First-principles data

Crystal; Space group; System; Functional; Remark; Surface energy σ [J/m²]
In7Te; Cmmm, orthorhombic; (9 1 -1) slab; r2SCAN+rVV10; perhaps lowered by a distortion; 0.4
Al2SrAs2O7; R-3, rhombohedral; (02-21) slab; r²SCAN; may be polar; 0.9
Ti3GeN2; P6_3/mmc, hexagonal; (10-11) slab; r²SCAN; -; 1.7
L12 PtCo3; -; (2 1 1) slab; r²SCAN; -; 2.3
Ga2Mn5Si; I4/mmm, tetragonal; (1 1 2) slab; r²SCAN; -; 1.6
ordered ZnSnAs1.5P0.5; C2, monoclinic; (4 0 -1) slab; r2SCAN+rVV10; may be polar; 0.9
spinel Co2MgO4; -; (1 0 0) slab, nonmagnetic calculation; r²SCAN; may be polar; 2.2
Ga2GeSe; I-42d, tetragonal; (1 0 2) slab; r2SCAN+rVV10; -; 0.8
CaCu5-type Ni5Th; -; (10-10) slab; r²SCAN; -; 2.1
AlTi3C2; P6_3/mmc, hexagonal; (10-10) slab; r²SCAN; -; 2.1
Sr3Li4P4; Immm, orthorhombic; (0 0 1) slab; r2SCAN+rVV10; -; 0.9
SnHgAg2SeS3; Cm, monoclinic; (1 1 -1) slab; r²SCAN; -; 0.3
Sn3Zr5Si; P6_3/mcm, hexagonal; (21-30) slab; r²SCAN; -; 1.6
chalcopyrite SnCdSb2; -; (1 1 2) slab; r2SCAN+rVV10; -; 0.6
AgZr2Mg; P4/mmm, tetragonal; (1 0 1) slab; r²SCAN; -; 1.5
RbH3P2O6; P-1; (100) surface; r2SCAN+rVV10; -; 0.4